Simulation summary

r2SCAN on r2SCAN+rVV10 geometries gives reacted TiI4 (split into I3Ti (on Ru) and I (on Ru)) on bare (0001)-oriented ruthenium surface (coverage = 0.99/nm2) (remark: other products may be lower) a work function of the adsorbate-covered surface of 3.81 eV.